DFT results

With r2SCAN+rVV10, we obtain for an m-ZrO<sub>2</sub> (-111) slab in vacuum (P21/c, 6 cation layers) (p(2×1), clean surfaces, 1 Si on Zr sites per 89 Å², dopants in the central layers) (remark: not checked against measurements) a Si solution energy E<sub>sol</sub> (α-cristobalite as source, monoclinic ZrO<sub>2</sub> as by-product) of 2.203 eV per Si and a magnitude of the dopant-induced change in the vacuum potential step across the slab of 0.19 eV.

With r2SCAN on r2SCAN+rVV10 geometries, we obtain for a freestanding (010)-oriented Hf<sub>0.5</sub>Zr<sub>0.5</sub>O<sub>2</sub> thin film 6 cation layers thick, cut from the ferroelectric orthorhombic Pca2_1 phase (polar axis c, Hf and Zr in alternate planes, 2×1 cell, bare, doped with 1 Si for Hf per 53 Å² cell, dopants in the outermost cation layer) (remark: not checked against measurements) a Si solution energy E<sub>sol</sub> (α-cristobalite as source, monoclinic HfO<sub>2</sub> as by-product) of -0.205 eV per Si and a vacuum-level offset of the doped film minus that of the undoped film (dopant-side face relative to the opposite face) of -0.16 eV.